DFT results

formula, case, method, remark, ionic polarisation using formal charges [μC/cm²]
perovskite SrTiO3 with 1 W for Ti and 1 Sr vacancy in 8 formula units, "lowest arrangement found, stress-free, space group R3, pseudocubic axes a ≤ b ≤ c", DFT (LDA), "not checked against measurements; the cell is polar, so this may be a frozen ferroelectric's response; omits the quantum motion that keeps real SrTiO3 non-polar; includes local shifts around the defects", 11.4
TiO2 in the rutile structure with Sn occupying 1 of the Ti sites in 8 formula units, "(110) epi layer, fully strained to SnO2, sp. gr. Cm, ideal rutile cell setting, a ≤ b", DFT (PBEsol), "not checked against measurements; the cell is polar, so this may be a frozen ferroelectric's response; undoped rutile TiO2 comes out much too soft; includes local shifts around the defects", 28.5
perovskite SrTiO3 with 1 Mg_Ti and 2 Ta_Ti substitutions in 8 formula units, "lowest-energy configuration found, zero stress, space group P4, pseudocubic axes with a ≤ b ≤ c", DFT (LDA), "not checked against measurements; the cell is polar, so this may be a frozen ferroelectric's response; omits the quantum motion that keeps real SrTiO3 non-polar; includes local shifts around the defects", 4.2
layered Ruddlesden-Popper perovskite Sr5Ti4O13, "(001) film clamped to the lattice of SrMoO3, space group Cmc21, the ideal Ruddlesden-Popper cell's axes a ≤ b", DFT (LDA), "not checked against measurements; the cell is polar, so this may be a frozen ferroelectric's response", 14.9
perovskite SrTiO3 with 2 Ga for Ti and 1 O vacancy in 8 formula units, "lowest arrangement found, stress-free, space group Pm, pseudocubic axes a ≤ b ≤ c", DFT (PBEsol), "not checked against measurements; the cell is polar, so this may be a frozen ferroelectric's response; its symmetry isn't settled; omits the quantum motion that keeps real SrTiO3 non-polar; includes local shifts around the defects", 3.3
anatase TiO2 supercell of 8 formula units with 1 P substituting for Ti and 1 N for O, "relaxed to zero stress, lowest-energy configuration sampled, SG P1, axes as in ideal anatase, a ≤ b", DFT (LDA), "not checked against measurements; the cell is polar, so this may be a frozen ferroelectric's response; includes local shifts around the defects", 20.4
perovskite SrTiO3 with 1 Ti replaced by Hf in a supercell of 4 formula units, "P1 film in (001) orientation, strained 0% along both in-plane directions, a ≤ b in the pseudocubic basis", DFT (LDA), "not checked against measurements; for one orientation of the dopants; the cell is polar, so this may be a frozen ferroelectric's response; its symmetry isn't settled; omits the quantum motion that keeps real SrTiO3 non-polar; includes local shifts around the defects", 11.1
perovskite SrTiO3 with 1 Sr replaced by Ba in a supercell of 4 formula units, "(111) film at +2% biaxial strain, space group Pm, pseudocubic axes a ≤ b ≤ c", DFT (LDA), "not checked against measurements; for one orientation of the dopants; the cell is polar, so this may be a frozen ferroelectric's response; its symmetry isn't settled; omits the quantum motion that keeps real SrTiO3 non-polar; includes local shifts around the defects", 20.8